Simulation summary

Task: estimate the PBEsol+DMFT result for orthorhombic NiCoCr4B4 in Pmmm, #47 ((100)-plane biaxial strain: +2%, cell clamped out of plane).
Answer: largest lasting moment of a d shell in the paramagnet 0.263 μB, largest instantaneous moment of a d shell 1.971 μB and mass enhancement of the quasiparticles 1.341

Q: What does PBEsol+DMFT give for orthorhombic Co2FeMnGe2 in Pmc21, #26?
A: The largest lasting moment of a d shell in the paramagnet is 2.997 μB and the largest instantaneous moment of a d shell is 3.268 μB.